crystal & symmetry & case & functional & electronic density of states near the Fermi level (within about 0.2 eV) [states/eV per atom] \\
\hline
cubic Sc₃InB & Pm-3m, No. 221 & same cell size and shape as Sc₃InN & SCAN & 0.780 \\
monoclinic Hf₂VPtSi₄ & Pm, No. 6 & +2% axial strain along [100] at fixed cross-section & SCAN & 0.496 \\